Calculated properties

With r2SCAN+U, we obtain for CaCrF5 (No. 15) an energy of formation of -3.56 eV per atom.